r2SCAN+rVV10 gives the etch step (*Ge)GeCl3 + HCl(g) → *GeH + GeCl4(g) (HCl breaking the last Ge-Ge back bond; once the site has reacted with 2 Cl2) on (2×1) Si0.5Ge0.5(100) with one chlorine atom chemisorbed on each atom of the surface dimers (Ge site with initial bond lengths Ge–Cl 2.17, 2.17, 2.18 Å and Ge–Ge 2.57 Å, 2.57 Å bond cleaved, 1.22 nm² cell) (remark: includes the strain of a crowded layer; its k-points omit Γ, so the gap may be too wide; may include the relief of strain in an etched pit; one random arrangement of the alloy) an E_HOMO of the reacted slab (E_vac = 0, any gas product removed) of -6.32 eV and a vacuum-aligned lowest unoccupied level of the product slab, free of gaseous products of -4.68 eV.
r2SCAN+rVV10 gives the etch step (*Si)(*SiH)2SiF + F(g) → (*SiH)2SiF2 + *Si• (F• breaking the Si-Si back bond) on (110)-oriented silicon in which every top surface atom carries one H atom (A_cell = 1.25 nm²) (remark: its k-points omit Γ, so the gap may be too wide) an E_HOMO (slab, before reaction, vs. vacuum) of -5.45 eV and a position of the slab's lowest empty level prior to reaction, with the vacuum level set to zero of -3.37 eV.
r2SCAN+rVV10 predicts that the etch step (*Ge)2(*GeH)Ge(OCH3) + HCl(g) → (*Ge)2GeCl(OCH3) + *GeH2 (HCl breaking the Ge-Ge dimer bond) on germanium (100) surface in the 2×1 reconstruction with one hydrogen atom at each end of every dimer (A_cell = 1.28 nm²) (remark: its k-points omit Γ, so the gap may be too wide) has an E_HOMO (slab, before reaction, vs. vacuum) of -5.00 eV and a position of the slab's lowest empty level prior to reaction, with the vacuum level set to zero of -3.62 eV.
r2SCAN+rVV10 gives the reaction Zn-O-H* + ZrCl4 → Zn-O-ZrCl3* + HCl (next cycle's ligand exchange; following O-H* + ZnMe2 → O-ZnMe* + CH4 and then O-ZnMe* + H2O → O-Zn(OH)* + CH4; the grafted Zn is bonded to one O and one OH of the surface) on α-cristobalite SiO2(101) slab with 4.9 single Si–OH groups per square nanometer of surface (A_cell = 1.63 nm²) a pre-reaction HOMO level of the slab relative to E_vac of -7.45 eV, a slab ε_LUMO referenced to the vacuum level (before reaction) of -1.85 eV and a Δμ⊥ per cell (TS minus unreacted surface, positive toward vacuum) of -0.25 e Å.